Computed values

When a Zn atom (neighbours O at 1.87, 2.10, 2.21 and 2.30 Å; H at 1.67 Å; nearest metal Zn at 2.62 Å; 1.67 Å from the defect) at interstitial H (charge -1; as H on metal; nearest metals Zn at 1.7 Å, Zn at 1.7 Å, Zn at 2.4 Å, Zn at 2.5 Å and Zn at 3.0 Å) in amorphous InGaZnO4 (cooled at 270 K/ps) is calculated with HSE06 on r2SCAN geometries (remark: such values missed their lab check; a learned potential made the glass; usually not the lowest form at this charge; the sign means little, as η is near 1), the ⁶⁷Zn quadrupolar coupling constant C_Q is -37.6 MHz and the asymmetry parameter η of the electric field gradient tensor is 0.94.
When a Zn atom (bonded to 4 O at 1.95 to 2.06 Å) (the higher in coupling of 2 such) in amorphous gallium-zinc oxide (1:5 Ga:Zn) (defect-free, quenched sample 2) is calculated with HSE06 on r2SCAN geometries (remark: such values missed their lab check; a learned potential made the glass), the ⁶⁷Zn quadrupolar coupling constant C_Q is 22.5 MHz.
When a Zn atom (bonded to 3 O; to 4 O without the defect; 1.72 Å from the defect) at an O vacancy (charge 0; the missing O was bonded to 1 In and 3 Zn; nearest metals Zn at 1.5 Å, Zn at 1.7 Å, In at 1.9 Å, Zn at 2.5 Å and Zn at 3.6 Å) in a-InGaZnO (In:Ga:Zn = 1:1:4) is calculated with r2SCAN (remark: such values missed their lab check; a learned potential made the glass), the ⁶⁷Zn quadrupolar coupling constant C_Q is 14.0 MHz and the asymmetry parameter η of the electric field gradient tensor is 0.70.
We ran r2SCAN on a Zn atom (bonded to 3 O; to 4 O without the defect; 3.43 Å from the defect) at interstitial H (charge -1; as a hydroxyl; nearest metals Zn at 2.4 Å, Ga at 2.5 Å, Zn at 2.6 Å, In at 2.8 Å and In at 3.0 Å) in amorphous In-Ga-Zn oxide (In:Ga:Zn = 5:1:6) (remark: such values missed their lab check; a learned potential made the glass; it may ionize in a larger cell; metals trap two of the electrons, and in HSE06 such forms are almost never as stable as charge +1) and found that its ⁶⁷Zn quadrupolar coupling constant C_Q is 18.0 MHz and its asymmetry parameter η of the electric field gradient tensor is 0.15.
When a Zn atom (bonded to 5 O; 3.95 Å from the defect) at an O vacancy (charge +2; the missing O was bonded to 1 In and 3 Zn; nearest metals Zn at 1.9 Å, In at 2.6 Å, Zn at 2.7 Å, Zn at 2.7 Å and Zn at 3.1 Å) in amorphous indium-zinc oxide (1:3 In:Zn) is calculated with HSE06 on r2SCAN geometries (remark: such values missed their lab check; a learned potential made the glass; the sign means little, as η is near 1), the ⁶⁷Zn quadrupolar coupling constant C_Q is 18.7 MHz.
When a Zn atom (bonded to 4 O; 2.57 Å from the defect) at interstitial H (charge -1; as a hydroxyl; nearest metals Zn at 2.4 Å, Zn at 2.4 Å, Zn at 2.6 Å, Zn at 2.7 Å and In at 2.7 Å) in a-InGaZnO (In:Ga:Zn = 1:3:6) is calculated with HSE06 on r2SCAN geometries (remark: such values missed their lab check; a learned potential made the glass; it may ionize in a larger cell; metals trap two of the electrons, and in HSE06 such forms are almost never as stable as charge +1), the ⁶⁷Zn quadrupolar coupling constant C_Q is 25.5 MHz.
When a Zn atom (bonded to 4 O at 1.91 to 2.12 Å) in a-InGaZnO (In:Ga:Zn = 3:1:2) (defect-free, quenched sample 7) is calculated with LAK on r2SCAN geometries (remark: such values missed their lab check; a learned potential made the glass), the ⁶⁷Zn quadrupolar coupling constant C_Q is 28.5 MHz.
We ran r2SCAN on a Zn atom (bonded to 4 O; 3.90 Å from the defect) at an O vacancy holding one H (charge +1; as H on metal; the missing O was bonded to 2 In and 2 Zn; nearest metals Zn at 1.9 Å, In at 2.1 Å, In at 2.5 Å, Zn at 3.0 Å and Ga at 3.4 Å) in a-InGaZnO (In:Ga:Zn = 1:1:2) (remark: such values missed their lab check; a learned potential made the glass) and found that its ⁶⁷Zn quadrupolar coupling constant C_Q is -5.8 MHz and its asymmetry parameter η of the electric field gradient tensor is 0.10.